perovskite SrZrO3 with 1 C for Zr in 8 formula units (stress-free, space group P1) was studied in r²SCAN+rVV10 (remark: not checked against measurements), where its share of O in the valence band edge equals 0.95, its share of Zr in the conduction band edge equals 0.85, its share of Sr in the conduction band edge equals 0.08 and its share of O in the conduction band edge equals 0.07.
perovskite-type BaTiO3 in which strontium replaces 1 of the barium atoms and zirconium replaces 1 of the titanium atoms in 8 formula units (one quasi-random cell, stress-free, space group R3m) was studied in r²SCAN+rVV10 (remark: not checked against measurements), where its share of O in the valence band edge equals 0.99, its share of Ti in the conduction band edge equals 0.86 and its share of O in the conduction band edge equals 0.10.
rs-CaO (16-f.u. supercell, 2 Ca replaced with Be) (one quasi-random cell, stress-free, space group P-1) was studied in r²SCAN+rVV10 (remark: not checked against measurements), where its share of O in the valence band edge equals 0.95, its share of Ca in the valence band edge equals 0.05, its share of Ca in the conduction band edge equals 0.94 and its share of O in the conduction band edge equals 0.05.
Within r²SCAN+rVV10, Zr-substituted perovskite PbTiO3 (6 Zr on Ti sites per 8 formula units) (one quasi-random cell, stress-free, space group Cc) (remark: not checked against measurements) is found to have a share of O in the valence band edge of 0.69, a share of Pb in the valence band edge of 0.30, a share of Ti in the conduction band edge of 0.44, a share of Pb in the conduction band edge of 0.29, a share of O in the conduction band edge of 0.16 and a share of Zr in the conduction band edge of 0.11.